{"formula": "ZrNbO₄", "sg": "I4₁md, No. 109", "xc": "LDA", "N(E) within ~0.4 eV of EF [states/eV per atom]": 0.501}
{"formula": "AlB₃PAs₃", "sg": "Pm, No. 6", "case": "Vac_As× center (site 2 of 3), cell size N_atoms = 32", "xc": "GFN1-xTB (tight binding)", "N(E) within ~0.4 eV of EF [states/eV per atom]": 0.125}
{"formula": "Mg₃Y₃IrCuZn", "sg": "P3, No. 143", "xc": "r²SCAN+SOC", "N(E) within ~0.4 eV of EF [states/eV per atom]": 0.733}
{"formula": "hexagonal tungsten mononitride", "sg": "P6̄m2, No. 187", "xc": "r²SCAN", "N(E) within ~0.4 eV of EF [states/eV per atom]": 0.500}
{"formula": "Sc₄SbTe₃", "sg": "Cmmm, No. 65", "case": "Sn_Sb center, 1 out of 4", "xc": "HSE12", "N(E) within ~0.4 eV of EF [states/eV per atom]": 0.472}
{"formula": "ZrNi3Si2", "sg": "P6/mmm", "case": "Ti substituting for Zr, 1 in 6", "xc": "r²SCAN", "N(E) within ~0.4 eV of EF [states/eV per atom]": 0.506, "spin polarization near EF [%]": -4.38, "net μ_spin per cell [Bohr magnetons]": 10.47, "largest atomic spin magnetic moment [Bohr magnetons]": 1.141}
{"formula": "La4RuCu2Au", "sg": "Pmm2", "xc": "r²SCAN", "N(E) within ~0.4 eV of EF [states/eV per atom]": 0.761, "Voigt–Reuss–Hill shear modulus [GPa]": 16.75, "isotropic Young's modulus in the Voigt–Reuss–Hill (VRH) scheme [GPa]": 45.93, "mixing enthalpy with respect to Pmm2 La₄RuCu₃ and Pmm2 La₄RuAu₃ [meV/atom]": 5.094, "Poisson's ratio (Hill)": 0.371, "longitudinal sound speed in the polycrystalline material [km s⁻¹]": 3.204}
{"formula": "MgYSc₄", "sg": "P4/mmm, No. 123", "case": "La_Y center, 1 out of 4", "xc": "SG4", "N(E) within ~0.4 eV of EF [states/eV per atom]": 1.613}
{"formula": "BaZnGa", "sg": "P6₃/mmc, No. 194", "case": "Vac_Zn× center, cell size N_atoms = 24", "xc": "HSE12s", "N(E) within ~0.4 eV of EF [states/eV per atom]": 0.708}
{"formula": "Sr₂CoO₂Cl₂", "sg": "I4/mmm, No. 139", "case": "Al_Co center, 1 out of 5", "xc": "r²SCAN+rVV10", "N(E) within ~0.4 eV of EF [states/eV per atom]": 0.097, "spin polarization near EF [%]": -83.98, "net μ_spin per cell [Bohr magnetons]": 11, "largest atomic spin magnetic moment [Bohr magnetons]": 2.384}
{"formula": "Ti3Nb3Ir2", "sg": "Pmm2", "case": "neutral Ir vacancy (site 1 of 2), 32-atom cell", "xc": "HSE12s", "N(E) within ~0.4 eV of EF [states/eV per atom]": 0.670}
{"formula": "Zr3GeSi", "sg": "C2/m", "case": "neutral Zr vacancy (next to 2 Ge and 4 Si), 30-atom cell", "xc": "rev-vdW-DF2", "N(E) within ~0.4 eV of EF [states/eV per atom]": 0.728}
{"formula": "InGeGaTe₃", "sg": "Fmm2, No. 42", "xc": "r²SCAN", "N(E) within ~0.4 eV of EF [states/eV per atom]": 0.333}
{"formula": "Ag₈Ga₃", "sg": "C2/m, No. 12", "xc": "r²SCAN", "N(E) within ~0.4 eV of EF [states/eV per atom]": 0.275}
{"formula": "Ta₉Ni₂S₆", "sg": "P6̄2m, No. 189", "xc": "PBEsol", "N(E) within ~0.4 eV of EF [states/eV per atom]": 0.453}
{"formula": "TiIrO₄", "sg": "Pmn2₁, No. 31", "case": "Vac_Ir× center, cell size N_atoms = 48", "xc": "r²SCAN+D3(BJ)-ATM", "remark": "doubtful: the average over energy may be far from the value at the Fermi level itself, and can even change the other way", "N(E) within ~0.4 eV of EF [states/eV per atom]": 0.322}